First-principles data

Calculations on PrMg2Cu9 in P63/mmc with r2SCAN yield a free-carrier plasma energy without interband screening of 3.94 eV, an unscreened plasma energy (minimum over polarisation directions) of 3.36 eV, an energy of the lowest plasmon mode of 9.87 eV, a −ε_1/ε_2 at 633 nm of 1.5, a solar energy absorption of an opaque layer of 24 % and a visible light transmittance of a 10 nm film of 37 %.
Calculations on YGe2 in Cm with r2SCAN yield a rigidity modulus of 44.4 GPa, a Young's modulus (Y) of 111 GPa, a Poisson's ratio of 0.25, a crystallographic density D_x of 5.96 g/cc, a bulk modulus −V(∂P/∂V) of 72.7 GPa and a Ranganathan–Ostoja-Starzewski anisotropy index of 0.72.
With r²SCAN + SOC, we obtain for Cs4Ca3F10 in I4/mmm a r²SCAN energy gap with spin-orbit interaction of 7.24 eV.
Calculations on CaZn3Ga2 in C2/m with r2SCAN yield a Ca 3d partial density of states at the Fermi level per eV per Ca atom of 0.29, a Zn 3d partial density of states at the Fermi level per eV per Zn atom of 0.010, a Ga 4s partial density of states at the Fermi level per eV per Ga atom of 0.027 and a Ga 4p partial density of states at the Fermi level per eV per Ga atom of 0.46.